Computed values

We ran HSE06 on Er substituting for Sc in Sc2AgSi2 (space group P4/mbm) (1 in 12) and found that its density of states within about 0.4 eV of the Fermi energy is 0.369 states/eV per atom, its spin polarization around the Fermi energy is -0.35 %, its M_tot per cell is 3.053 μB and its largest atomic spin magnetic moment is 3.032 μB.
When a neutral missing La atom (V_La) in rhombohedral Fe9YLa2 (space group No. 166) (36 atoms/cell) is calculated with r²SCAN, the density of states within about 0.4 eV of the Fermi energy is 0.825 states/eV per atom, the spin polarization around the Fermi energy is -54.84 %, the M_tot per cell is 63.69 μB and the largest atomic spin magnetic moment is 2.792 μB.
We ran LDA on a Sn substitutional on Sb (Sn_Sb) in hexagonal Zr5Sb3As (space group No. 193) (1 out of 12) and found that its density of states within about 0.4 eV of the Fermi energy is 0.559 states/eV per atom.
When monoclinic Sn2CuMnS6 (space group No. 6) is calculated with rev-vdW-DF2, the density of states within about 0.4 eV of the Fermi energy is 0.290 states/eV per atom, the spin polarization around the Fermi energy is 12.36 %, the largest atomic spin magnetic moment is 3.816 μB and the energy of mixing ΔE_mix (reference states: CuSnS3 and MnSnS3, both in space group P21/m) is -14.66 meV/atom.
When a neutral Ta-on-Rh antisite defect (Ta_Rh) in hexagonal Rh3Ta4 (space group No. 191) (28 atoms/cell) is calculated with r²SCAN, the density of states within about 0.4 eV of the Fermi energy is 0.772 states/eV per atom.
When a neutral Al-on-Ag antisite defect (Al_Ag) (next to 2 Ag, 5 Al and 5 Co) in monoclinic Al3Ag2Co3 (space group No. 5) (32 atoms/cell) is calculated with r²SCAN, the density of states within about 0.4 eV of the Fermi energy is 0.402 states/eV per atom, the spin polarization around the Fermi energy is -26.90 %, the M_tot per cell is 17.41 μB and the largest atomic spin magnetic moment is 1.630 μB.
When a Sb substitutional on Ge (Sb_Ge) (site 2 of 4) in orthorhombic Nb3Sc2Ge3 (space group No. 38) (1 out of 12) is calculated with HSE06, the density of states within about 0.4 eV of the Fermi energy is 0.402 states/eV per atom.
When a neutral N vacancy (site 3 of 4) in Hf3ZrN4 (space group R3m) (32-atom cell) is calculated with rMS-RPBEl, the density of states within about 0.4 eV of the Fermi energy is 0.347 states/eV per atom.
We ran HSE06 on tetragonal Cu4MgCa2 (space group No. 140) and found that its density of states within about 0.4 eV of the Fermi energy is 0.381 states/eV per atom.
We ran r²SCAN on hexagonal Y5Ge3C (space group No. 193) and found that its density of states within about 0.4 eV of the Fermi energy is 0.485 states/eV per atom.
When a Ni substitutional on Pt (Ni_Pt) in orthorhombic Zn4AuPtLa2 (space group No. 38) (1 out of 4) is calculated with WC, the density of states within about 0.4 eV of the Fermi energy is 0.565 states/eV per atom.
When rock-salt InSb (space group Fm-3m) is calculated with PBEsol, the density of states within about 0.4 eV of the Fermi energy is 0.578 states/eV per atom.
We ran r2SCAN+D3(BJ)+SOC on a neutral Au-on-Ga antisite in Au3GaAl2 (space group P21/m) (24-atom cell) and found that its density of states within about 0.4 eV of the Fermi energy is 0.271 states/eV per atom.
We ran SCAN on a neutral missing Nb atom (V_Nb) in hexagonal PdNbGe (space group No. 189) (27 atoms/cell) and found that its density of states within about 0.4 eV of the Fermi energy is 0.593 states/eV per atom.
We ran r²SCAN on a neutral missing N atom (V_N) (next to 3 Mo, 2 Ta and 1 W) in monoclinic Mo2WTaN4 (space group No. 5) (24 atoms/cell) and found that its density of states within about 0.4 eV of the Fermi energy is 0.396 states/eV per atom.
We ran PBEsol+D3 on hexagonal SnAg3 (space group No. 194) and found that its density of states within about 0.4 eV of the Fermi energy is 0.271 states/eV per atom.
We ran TM on a neutral missing Ta atom (V_Ta) (site 1 of 3) in orthorhombic WNbTa6C8 (space group No. 71) (32 atoms/cell) and found that its density of states within about 0.4 eV of the Fermi energy is 0.305 states/eV per atom.
When B substituting for C in Ti4InSiC2 (space group P-6m2) (1 in 8) is calculated with PBEsol, the density of states within about 0.4 eV of the Fermi energy is 0.383 states/eV per atom.
We ran AM05 on a neutral missing Rh atom (V_Rh) (13-fold site) in tetragonal Rh3Sc2Y (space group No. 123) (24 atoms/cell) and found that its density of states within about 0.4 eV of the Fermi energy is 0.535 states/eV per atom.
When MgAgO2 (space group Cmmm) is calculated with PBEsol, the density of states within about 0.4 eV of the Fermi energy is 0.271 states/eV per atom, the arithmetic mean of the Voigt and Reuss shear moduli is 49.20 GPa, the polycrystalline Young's modulus (Hill) is 131.7 GPa, the VRH Poisson's ratio is 0.338, the isotropic aggregate VP is 5.880 km/s and the shear sound speed (polycrystalline) is 2.910 km/s.
We ran r²SCAN on a neutral Ti-on-Pd antisite defect (Ti_Pd) (site 2 of 4) in tetragonal Pd9Ti2Y (space group No. 123) (24 atoms/cell) and found that its density of states within about 0.4 eV of the Fermi energy is 0.515 states/eV per atom.
When Zn substituting for Al (12-fold site) in ScMn4Al8 (space group C2/m) (1 in 16) is calculated with optB86b-vdW, the density of states within about 0.4 eV of the Fermi energy is 0.694 states/eV per atom.
We ran HSE06 on a Zr substitutional on Gd (Zr_Gd) in anti-Th3P4-type Gd4Sb3 (1 out of 16) and found that its density of states within about 0.4 eV of the Fermi energy is 0.343 states/eV per atom, its spin polarization around the Fermi energy is 47.64 %, its M_tot per cell is 118 μB and its largest atomic spin magnetic moment is 7.489 μB.
When a neutral missing Pd atom (V_Pd) (site 3 of 4) in triclinic Bi2Pd5 (space group No. 2) (28 atoms/cell) is calculated with r²SCAN, the density of states within about 0.4 eV of the Fermi energy is 0.462 states/eV per atom.
We ran EV93 on Eu2Hf2O7 (space group Fd-3m) and found that its density of states within about 0.4 eV of the Fermi energy is 0.587 states/eV per atom, its spin polarization around the Fermi energy is 99.01 % and its largest atomic spin magnetic moment is 6.052 μB.
We ran PBEsol on a neutral C interstitial in TaPd6Zn (space group P4/mmm) (32-atom cell) and found that its density of states within about 0.4 eV of the Fermi energy is 0.379 states/eV per atom.
We ran EV93 on tetragonal BiZr (space group No. 129) and found that its density of states within about 0.4 eV of the Fermi energy is 0.593 states/eV per atom.
When a neutral missing Ag atom (V_Ag) (site 1 of 3) in monoclinic Bi2Ag9Y (space group No. 12) (36 atoms/cell) is calculated with HISS, the density of states within about 0.4 eV of the Fermi energy is 0.355 states/eV per atom.
When a Sn substitutional on Al (Sn_Al) (8-fold site) in tetragonal Al2ZnCu4Sc (space group No. 123) (1 out of 8) is calculated with r²SCAN, the density of states within about 0.4 eV of the Fermi energy is 0.358 states/eV per atom.
When a neutral Al-on-Ru antisite in Hf2RuAl3 (space group R-3m) (24-atom cell) is calculated with PBEsol, the density of states within about 0.4 eV of the Fermi energy is 0.710 states/eV per atom.
When a S substitutional on Se (S_Se) (site 1 of 3) in a sheet of ordered WSe1.5Te0.5 (with 8.33% sulfur) is calculated with PBEsol, the density of states within about 0.4 eV of the Fermi energy is 0.234 states/eV per atom.
We ran rev-vdW-DF2 on orthorhombic Rh5IrW2 (space group No. 38) and found that its density of states within about 0.4 eV of the Fermi energy is 0.684 states/eV per atom.